Calculated properties

[PBE0-D3(BJ) on r2SCAN+rVV10 geometries] OSG (SiCOH) with one methyl group per three Si atoms (modeled as Si30C10O55H30), reaction Si-O + HBr → Si-Br + H-O of one molecule with one Si-O bond, lowest value found among bonds of this type (remark: the same calculation in r2SCAN+rVV10 missed its lab check on reaction energies; the glass is a bond-switching model): reaction energy (from the free gas and the empty glass, negative if favourable) = -0.44 eV
[PBEsol] α-cristobalite SiO2(101) with a single-silanol density of 4.9 nm⁻², band of the Si-O stretch of OH bonded to Si (mixed with the bend of OH bonded to Si; motion of the slab's own bonds; the lower in wavenumber of 2 such; one mode per cell) at the reacting site after the step Hf-O-H* + SiMe3(NMe2) → Hf-O-SiMe3* + HNMe2 (earlier: HfCl4 binds at O-H and loses Cl as HCl, then H2O replaces the grafted group's Cl with OH, releasing HCl (three times)), cell covering 1.6 square nanometres (remark: such values missed their lab check in r2SCAN+rVV10; another conformer than in r2SCAN+rVV10; the product may have lower forms): harmonic wavenumber = 892 cm-1
[transition-state theory on RPBE//r2SCAN+rVV10] HfO2(-111) (monoclinic, chlorinated surface, 9.2 Cl/nm²), ligand transfer Cl* + Hdmae → dmae* + HCl (dmae = 2-dimethylaminoethoxide), which hands dmae to a top Hf atom (originally bonded to 4 O and 3 Cl), simulation cell with a 1.31 nm² cross-section parallel to the surface (remark: r2SCAN+rVV10 missed its lab check on barriers; a lower path may exist; includes the strain of a crowded layer): log10 of the rate of crossing the barrier in s⁻¹ (from the gas at 1 Torr, per free site, 150 °C) = -16.0, log10 of the rate of crossing the barrier in s⁻¹ (from the gas at 1 Torr, per free site, 250 °C) = -13.1, log10 of the rate of crossing the barrier in s⁻¹ (from the gas at 1 Torr, per free site, 350 °C) = -11.0
[harmonic transition-state theory on RPBE//rev-vdW-DF2] H2O2(ads) → 2 OH(ads) on Mo(110) with 10.7 preadsorbed O atoms per nm², 1.12 nm² of surface per periodic cell (remark: the layer has a lower arrangement that the search missed; any barrier to entering the layer is left out; no saddle, as the path falls straight to the products): log10 of the reaction probability per collision from the gas (300 °C, if the layer doesn't block it) = -3.5
[binary-encounter-Bethe (BEB) theory on G0W0 levels//ωB97X-D3(BJ)] gaseous NbF, name: niobium monofluoride (remark: not checked against measurements): total electron-impact ionization cross section at 8 eV = 0.191 Å², total electron-impact ionization cross section at 10 eV = 1.18 Å², total electron-impact ionization cross section at 12 eV = 2.06 Å², total electron-impact ionization cross section at 15 eV = 3.15 Å², total electron-impact ionization cross section at 20 eV = 4.72 Å², total electron-impact ionization cross section at 30 eV = 6.43 Å²
[RPBE//rev-vdW-DF2] chd adsorbed on Ru(0001) precovered with 2.5 acac per nm², 1.59 nm² cell, acac: acetylacetonate, chd: 1,3-cyclohexadiene (remark: the same calculation in rev-vdW-DF2 missed its lab check on clean surfaces; the clean surface's cell may differ in width): change in adsorption energy from the clean surface (positive if weaker) = 1.37 eV
[DD-RSH-CAM] β-Si3N4 (P63/m, hexagonal), Gd_Si (remark: the carriers may be the host's own; a charge may not be stable; this method missed its lab check; 4f levels left out): transition level above valence band (-1/-3) = 6.36 eV, transition level below conduction band (-1/-3) = 0.51 eV
[r2SCAN molecular dynamics] OH-bearing amorphous Al2O3 in reconstructed form, with HF added at 5.4 per nm², recoil ejection of AlF2 from the surface, outward normal recoil of the entire AlF2 group, E = 10.2 eV (2 Al-O + 1 Al-F bonds to the substrate, Al depth 1.29 Å from the topmost atom), 1.11 nm² lateral cell, 0 K, 1 trajectory, ejected fragment = kicked atoms + ligands carried along − any that split off (remark: may be off, as the trajectory didn't conserve energy well; a learned potential made the glass): kinetic energy of the departing fragment along the normal (at 10.3 fs) = 8.84 eV, kinetic energy of the departing fragment along the normal (at 20.8 fs) = 6.68 eV, kinetic energy of the departing fragment along the normal (at 32.8 fs) = 4.47 eV, kinetic energy of the departing fragment along the normal (at 47.8 fs) = 2.69 eV, kinetic energy of the departing fragment along the normal (at 65.8 fs) = 2.04 eV, kinetic energy of the departing fragment along the normal (at 98.17 fs) = 0.29 eV
[r2SCAN on HSE06 geometries] zincblende GaAs, As_Ga-Te_As pair, charge 0, spin 1/2, about C3v symmetry, nucleus: Ga with 4 As at 2.44 to 2.45 Å, 7.13 Å from the atom with the most spin, mean of 3 alike: net spin on the atom (in its Voronoi cell) = 0.006 electrons
[PBEsol] NiSi2, loosely packed step along the [11-2] direction on the (111) facet, fluorite structure, unreconstructed, terraces terminated by a complete Si-Ni-Si trilayer, single-layer step, from vicinal (375) with terrace width 9.5 Å, third most stable edge termination in PBEsol at mid-range chemical potentials, lowest-coordinated atom 4-fold Ni, Si deficit of 1 per period relative to bulk plus terraces, for the 6-fold coordinated Ni atom (2.80 Å cutoff): outward displacement from the bulk site (normal to the vicinal surface) = -0.14 Å, mean change in its bond lengths from the bulk = -1.8 %, centre of its occupied d states (relative to the Fermi level) = -2.89 eV
[binary-encounter-Bethe (BEB) theory on G0W0 levels//ωB97X-D3(BJ)] gaseous Ni(OAc), name: (acetato)nickel (remark: not checked against measurements): total electron-impact ionization cross section at 8 eV = 0.00404 Å², total electron-impact ionization cross section at 10 eV = 0.214 Å², total electron-impact ionization cross section at 12 eV = 0.745 Å², total electron-impact ionization cross section at 15 eV = 1.90 Å², total electron-impact ionization cross section at 20 eV = 4.31 Å², total electron-impact ionization cross section at 30 eV = 7.90 Å²
[TASK on r2SCAN geometries] InGaZnO4 (R3m) with As on 11.1% of the In sites (1.4×10²¹ cm⁻³), crystal with Ga and Zn in separate layers, periodic array of neutral dopants, at the undoped r2SCAN lattice, site symmetry m, no spin-orbit coupling (remark: not checked against measurements; another form is close in energy, and other methods may prefer it): shift of the valence band edge on doping (aligned at the host's cores) = 0.011 eV, spectral weight kept by the valence band edge = 98 %, share of the valence band edge on As = 0.0 %
[binary-encounter-Bethe (BEB) theory on G0W0 levels//ωB97X-D3(BJ)] gaseous Al(iPr)2, name: diisopropylaluminium (remark: this method missed its lab check): peak total electron-impact ionization cross section = 22.3 Å²
[HSE06] Al3InAs4 (P-43m, cubic), Li_Al, chemically ordered alloy, elemental reservoirs (Δμ_i = 0 for all species) (remark: not checked against measurements): formation energy with Fermi level in mid gap = 1.15 eV, most stable charge with Fermi level in mid gap = -2 e, formation energy with Fermi level at valence band top (charge 0) = 2.35 eV, formation energy with Fermi level at valence band top (charge -2) = 3.30 eV
[PBEsol on HSE06 geometries] zincblende SiGe, vanadium at an interstitial site, an ordered alloy, charge +1, spin 2, about Td symmetry, nucleus: Si with 4 Ge at 2.40 Å, 9.91 Å from the atom with the most spin, mean of 12 alike (remark: the ground state is unsure; not a gapped ground state in this method): net spin on the atom (in its Voronoi cell) = 0.004 electrons
[RPBE//rev-vdW-DF2] the reaction Al(CH3)3* → Al(CH3)2* + CH3* on Al-terminated Al3Ta(110) precovered with 8.6 Cl per nm², 1.4 nm² cell (remark: the surface itself rearranges; the layer rearranges into a lower form than its reference; the layer has a lower arrangement that the search missed; counts from the reactant's rearranged layer; the top may be too high, as its layer is in a higher form than the reactant's; may include a further rebuilding of the surface; only an estimate, as no saddle converged; the reactant is unbound in this method, so this means little): activation barrier from the adsorbed reactant = 1.08 eV
[r2SCAN+rVV10] initially clean cubic TaN(100) after adsorption of 1.3 H atoms per nm², simulation cell with a 0.77 nm² cross-section parallel to the surface (remark: from a provisional projection; the starting surface has a lower form): mean ICOHP of the intact back bonds to N before the modification (surface Ta bonded to 1 H of the added atoms) = -4.08 eV, mean ICOHP of the intact back bonds to N after the modification (surface Ta bonded to 1 H of the added atoms) = -3.58 eV
[transition-state theory on RPBE with r2SCAN+rVV10's prefactor] a single Mn adatom on Pt(111) under 3% of biaxial compression (remark: not checked against measurements): rate per path of hopping in the easiest direction (25 °C) = 2e+10 s⁻¹, rate per path of hopping in the easiest direction (100 °C) = 5.4e+10 s⁻¹
[ωB97X-D3(BJ)] the transition state of the gas-phase ligand exchange BH2Br + SiH4 → BH3 + SiH3Br, singlet path: B-Br distance (breaking bond) = 2.12 Å, B-Br Mayer bond order (breaking bond) = 0.75, Si-H distance (breaking bond) = 1.83 Å, Si-H Mayer bond order (breaking bond) = 0.32, B-H distance (forming bond) = 1.25 Å, B-H Mayer bond order (forming bond) = 0.63
[HSE06] hexagonal La2O3 (P-3m1, trigonal), N_O-Zr_La pair, charge +1, spin 1/2, on the O site with 6 La at a mean 2.73 Å, about C1 symmetry, nucleus: O with 1 Zr at 2.13 Å and 3 La at 2.46 to 2.58 Å, 2.65 Å from the atom with the most spin (remark: this charge is never the stable one): net p spin on the atom (in its PAW sphere) = 0.063 electrons
[RPBE] F diffusion in the Ir bulk (remark: the same calculation in r2SCAN missed its lab check): energy of the substitutional F above the most stable state of F there = 0.00 eV, energy of the pair of substitutional F and a vacancy on Ir sites above the most stable state of F there = 0.31 eV, energy of the interstitial F above the most stable state of F there = 2.42 eV
[LAK on r2SCAN geometries] P63mc phase of AlN incorporating 1.3×10²¹ S atoms per cm³ in place of 2.78% of its N atoms, periodic array of neutral dopants, undoped r2SCAN lattice, site symmetry m, no SOC (remark: not checked against measurements): calculated band gap of the undoped host = 5.365 eV
[r²SCAN] In-Ga-Zn oxide (amorphous, 5:1:6 metal atomic ratio), Zn atom (bonded to 4 O; 3.19 Å from the defect) at interstitial H (charge -1; as H on metal; nearest metals Zn at 1.7 Å, Zn at 1.8 Å, Zn at 2.9 Å, Zn at 2.9 Å and In at 3.1 Å) (remark: not checked against measurements; a learned potential made the glass; usually not the lowest form at this charge; without the cell's charged background, about 0.2 eV higher per unit of positive charge; with the core hole its sign may differ): initial-state Zn 1s binding-energy shift (relative to its element's mean in the defect-free film) = -0.16 eV, initial-state Zn 1s binding-energy shift (relative to the same atom without the defect) = -0.09 eV
[HSE06] monoclinic ZrO2 (P21/c), Al on Zr's site next to interstitial H, charge +1, spin 1/2, about C1 symmetry, nucleus: O with 3 Zr at 2.05 to 2.17 Å, 2.67 Å from the atom with the most spin (remark: a lower, rearranged state exists): net p spin on the atom (in its PAW sphere) = 0.054 electrons